compound, case, method, remark, "ionisation potential shift relative to the clean slab (measured from the bulk valence band maximum, averaged over the two faces) [eV]"
freestanding (112)-oriented tetragonal ZrO2 (P42/nmc) thin film with a thickness of 8 cation layers, "indexed with a = 3.6 Å, b = 3.6 Å, c = 5.2 Å, coverage of 3 HF per 37 Å² on each surface", r2SCAN+rVV10, not checked against measurements; the bare film is only metastable; it may have no barrier to the lower form; sensitive to the arrangement of H; only metastable, 0.90
"substrate-free HfO2 film with a thickness of 8 cation layers, cut parallel to the (101) plane of the polar Pca21 crystal", "bulk polarization along c, 1×2 supercell, F⁻ bound to the positive termination and F in place of O on the negative one, 1 of each per 73 Å² cell", one-shot HSE06 on r2SCAN+rVV10 orbitals and geometries, not checked against measurements; the bare film is only metastable, 0.39
a free-standing (100) film of 6 cation layers cut from polar orthorhombic (Pca21) Hf0.5Zr0.5O2, "polar axis c, Hf and Zr in alternate planes, with 4 H2O taken up on each face per 26 Å² cell", r2SCAN+rVV10, not checked against measurements; the bare film is only metastable; some molecules are loosely bound and turn easily; sensitive to the arrangement of H, -2.21
unsupported (111) thin film of brookite-phase TiO2 with 4 cation layers, "indexed with a = 9.2 Å, b = 5.4 Å, c = 5.1 Å, coverage of 4 H2O per 74 Å² on each surface", one-shot HSE06 on r2SCAN+rVV10 orbitals and geometries, not checked against measurements; sensitive to the arrangement of H, -0.88